Computed values

Task: estimate the HSE06 ΔSCF on r2SCAN+rVV10 geometries result for a C atom (bonded to 2 H, N and C; one of 4 alike) of intact adsorbed SiH2(NEt2)2 on clean α-Al₂O₃(0001) (surface coverage 0.73 nm⁻²) (remark: not checked against measurements; partly dissociated, with a bond stretched by over 18%).
Answer: core-level C 1s binding-energy shift (relative to C bonded to 2 H, N and C in gaseous SiH2(NEt2)2) -0.58 eV

Task: estimate the RPBE ΔSCF on r2SCAN+rVV10 geometries result for a C atom (bonded to 3 H and C) of intact adsorbed Pt(MeCp)Me3 on adsorbate-free Ru (0001) facet (surface coverage 0.99 nm⁻²) (remark: not checked against measurements; partly dissociated, with a bond stretched by over 18%; at best metastable, as a reacted form is lower).
Answer: core-level C 1s binding-energy shift (relative to C bonded to 3 H and C in gaseous Pt(MeCp)Me3, after adding the adsorbate-free surface's work function) -0.89 eV

Task: estimate the r2SCAN ΔSCF on r2SCAN+rVV10 geometries result for a C atom (in a molecule with no bond to the surface; bonded to H, O and 2 C) of intact adsorbed iPrOH on α-cristobalite SiO₂ (101) with a trimethylsiloxy grafting density of 2.4 nm⁻² and a surface OH density of 2.4 nm⁻² (surface coverage 0.61 nm⁻²) (remark: not checked against measurements; one of several forms of this termination).
Answer: core-level C 1s binding-energy shift (relative to C bonded to H, O and 2 C in gaseous iPrOH) -0.92 eV, initial-state part of the C 1s shift (relative to C bonded to H, O and 2 C in gaseous iPrOH) 0.08 eV and final-state (screening) part of the C 1s shift (relative to C bonded to H, O and 2 C in gaseous iPrOH) -1.00 eV

Q: What does r2SCAN ΔSCF on r2SCAN+rVV10 geometries give for a C atom (bonded to 3 H and Al; one of 2 alike) of intact adsorbed AlMe2Cl on clean amorphous InGaZnO₄ (surface coverage 0.86 nm⁻²) (remark: not checked against measurements; one small patch, and a learned potential made the glass; at best metastable, as a reacted form is lower)?
A: The ΔEB(C 1s) relative to gaseous Me2AlCl (reference C bound to 3 H and Al) is -0.91 eV, the initial-state part of the C 1s shift (relative to C bonded to 3 H and Al in gaseous AlMe2Cl) is -0.04 eV and the final-state (screening) part of the C 1s shift (relative to C bonded to 3 H and Al in gaseous AlMe2Cl) is -0.87 eV.

Q: What does HSE06 ΔSCF on r2SCAN+rVV10 geometries give for a C atom (in C5H7O2; bonded to O and 2 C; one of 2 alike) of reacted acetylacetone (enol) (split into C5H7O2 (on Hf) and H (on O)) on hydroxylated monoclinic HfO₂(-111) surface (2.3 terminal OH/nm², 2.3 bridging OH/nm²) (surface coverage 0.76 nm⁻²) (remark: not checked against measurements; other products may be lower; less sure, as electrons probably drifted into a level that the hole pulls down)?
A: The C 1s core-level binding energy shift ΔEB referenced to C bonded to O and 2 C in the free Hacac molecule (1.31, 1.38 and 1.49 Å from its heavy neighbors) is -0.55 eV.

Task: estimate the r2SCAN ΔSCF on r2SCAN+rVV10 geometries result for a C atom (in C4H10N; bonded to 3 H and C, and to Ti of the surface) of reacted Ta(NtBu)(NEt2)3 (split into C12H29N3Ta (on Si and Ti) and C4H10N (on Si and Ti)) on bare, unpassivated (001) surface of the C54 polymorph of TiSi₂ (surface coverage 0.64 nm⁻²) (remark: not checked against measurements; the thin slab distorts; the surface is metastable, as it has a lower form; other products may be lower).
Answer: core-level C 1s binding-energy shift (relative to C bonded to 3 H and C in gaseous Ta(NtBu)(NEt2)3, 1.53 Å from its heavy neighbour, after adding the adsorbate-free surface's work function) -1.17 eV, initial-state part of the C 1s shift (relative to C bonded to 3 H and C in gaseous Ta(NtBu)(NEt2)3, 1.53 Å from its heavy neighbour, after adding the adsorbate-free surface's work function) 1.07 eV and final-state (screening) part of the C 1s shift (relative to C bonded to 3 H and C in gaseous Ta(NtBu)(NEt2)3, 1.53 Å from its heavy neighbour, after adding the adsorbate-free surface's work function) -2.24 eV

Task: estimate the PBEsol ΔSCF on r2SCAN+rVV10 geometries result for a C atom (in C3H3N2; bonded to 2 N, and to 2 Mo of the surface) of reacted imidazole (split into C3H3N2 (on Mo) and H (on Mo)) on Mo(110), with half a layer of O in threefold hollows (2×1) (coverage 0.89 per nm²) (remark: not checked against measurements; other products may be lower).
Answer: core-level C 1s binding-energy shift (relative to C bonded to H and 2 N in gaseous imidazole, after adding the adsorbate-free surface's work function) -1.48 eV

Q: What does r2SCAN ΔSCF on r2SCAN+rVV10 geometries give for a C atom (bonded to 3 H and N; one of 8 alike) of intact adsorbed Zr(NMe2)4 on bare CoSi2(111), ending in a Si-Co-Si trilayer (coverage 0.91 per nm²) (remark: not checked against measurements)?
A: The C 1s photoemission binding-energy shift ΔEb from the C site bonded to 3 H and N in the gas-phase TDMAZr precursor, corrected by adding the surface's pre-adsorption work function is -0.11 eV, the initial-state part of the C 1s shift (relative to C bonded to 3 H and N in gaseous Zr(NMe2)4, after adding the adsorbate-free surface's work function) is 1.96 eV and the final-state (screening) part of the C 1s shift (relative to C bonded to 3 H and N in gaseous Zr(NMe2)4, after adding the adsorbate-free surface's work function) is -2.07 eV.